Simulation summary

cubic diamond (C), H_i–B_C, charge state 0 by r²SCAN (remark: such values missed their lab check) => initial-state C 1s core-level binding-energy shift relative to the perfect crystal (single atom 2.6 Å from the defect center, lower value of the 2 inequivalent sites at that distance) -0.04 eV, mean C 1s BE shift vs. defect-free bulk in the initial-state approximation (2 atoms 2.6 Å from the defect centre, higher-valued of 2 groups at this distance) 0.18 eV, initial-state C 1s core-level shift (CLS) in binding energy vs. pristine bulk, mean over 2 atoms 2.9 Å from the defect centre -0.10 eV
4H-SiC, N_i center, polytype 4H, defect charge +1, C position with 4-fold Si coordination at 1.88-1.90 Å by r²SCAN (remark: such values missed their lab check) => initial-state chemical shift of the carbon 1s binding energy for one atom 1.3 Å from the centre of the defect, referenced to the perfect lattice 2.86 eV, initial-state chemical shift of the carbon 1s binding energy for one atom 2.6 Å from the centre of the defect, referenced to the perfect lattice 0.24 eV, initial-state C 1s core-level shift (CLS) in binding energy vs. pristine bulk, mean over 2 atoms 2.7 Å from the defect centre 0.33 eV, initial-state C 1s core-level shift (CLS) in binding energy vs. pristine bulk, mean over 2 atoms 3.0 Å from the defect centre 0.44 eV, average initial-state C 1s core-level shift (CLS, binding-energy scale) from pristine bulk for 2 atoms in the shell 3.1 Å from the defect center, lower in value of the shell's 2 environments 0.60 eV, C 1s BE shift vs. defect-free bulk in the initial-state approximation (single atom 3.1 Å from the defect centre, higher-valued of 2 environments at this distance) 0.78 eV